According to DFT-r2SCAN, an O atom (bonded to 2 In and 1 Ga; 3.88 Å from the defect) at an O vacancy (charge 0; the missing O was bonded to 3 In and 1 Ga; nearest metals In at 1.7 Å, In at 2.2 Å, Ga at 2.2 Å, In at 2.3 Å and Ga at 3.5 Å) in amorphous InGaZnO4 (remark: not checked against measurements; a learned potential made the glass; it may ionize in a larger cell; with the core hole its sign may differ) has an O 1s XPS binding energy shift (initial-state approximation) referenced to the mean of all O sites in the defect-free film of -0.71 eV and a change in the atom's initial-state O 1s binding energy on introducing the defect of -0.06 eV.